{"compound": "monoclinic ZrO2", "space_group": "P2_1/c", "system": "vanadium at the Zr position, μ_tot(q = 0) = 1 μB, μ_tot(q = -1) = 2 μB", "method": "HSE06 hybrid DFT", "remark": "such energies were too low in their lab check", "vertical emission energy for recombination of a conduction band electron with the defect in charge state 0 [eV]": 1.32, "vertical optical ionization energy, electron to the conduction band, initial charge state -1 [eV]": 3.91}